DFT results

- trigonal Ba3O9PbSnZr in P3m1, trigonal: GGA-PBEsol (remark: doubtful: the cell and its end members may not have kept one structure) mixing enthalpy with respect to P-3m1 Ba3Zr2PbO9 and P-3m1 Ba3Sn2PbO9 -12.40 meV per atom